{"compound": "Cu at the (10-12)[1-210] symmetric tilt grain boundary in hcp Ru", "system": "1.46 solute atoms per nm²", "method": "PBEsol", "remark": "the same calculation in r2SCAN missed its lab check", "segregation energy from its most stable site in bulk Ru (negative if bound) (most stable site) [eV]": -0.60}